Computed values

r2SCAN+rVV10 gives TiCoSn (F-43m) (remark: in its own antiferromagnetic order) a total magnetic moment per atom of 0.00 μB/atom. Experiment gives it a saturation moment per atom of 0.119 μB (C1_b half-Heusler).
RPBE predicts that Fe2P-type Pd2Ge has a total magnetic moment per atom of 0.00 μB/atom.
OFR2 predicts that hexagonal SnMn3 (P63/mmc, No. 194) (remark: in its own antiferromagnetic order) has a total magnetic moment per atom of 0.00 μB/atom.
revPBE gives BaMnF4 (Cmc21) (remark: in its own antiferromagnetic order) a total magnetic moment per atom of 0.00 μB/atom.
DFT-LDA predicts that monoclinic MoCeO4Cl (Pc, No. 7) has a total magnetic moment per atom of 0.08 μB/atom.
vdW-DF-cx predicts that CdCl2-type NiI2 (R-3m) (remark: in its own antiferromagnetic order) has a total magnetic moment per atom of 0.00 μB/atom.
r2SCAN meta-GGA gives orthoferrite SmFeO3 (Pnma) (remark: in its own antiferromagnetic order; 4f moments left out) a total magnetic moment per atom of 0.00 μB/atom. In experiments on it, the saturation moment per atom is 0.0082 μB (orthoferrite, in a saturating field, weak ferromagnetic moment of canted antiferromagnet).
r2SCAN+D3 gives wolframite-type MoMnO4 (remark: D3 may have made this false; in its own antiferromagnetic order) a total magnetic moment per atom of 0.00 μB/atom.
HSE06 hybrid DFT gives hexagonal Co3CeB2 (P6/mmm, No. 191) a total magnetic moment per atom of 0.01 μB/atom.
r2SCANh predicts that cubic CoSe2 (Pa-3, No. 205) has a total magnetic moment per atom of 0.33 μB/atom.
r2SCAN+D4 predicts that Th3P4-type Nd3Te4 (remark: 4f moments left out) has a total magnetic moment per atom of 0.00 μB/atom.
HSEsol predicts that Fe7C3 (Pnma) has a total magnetic moment per atom of 1.87 μB/atom.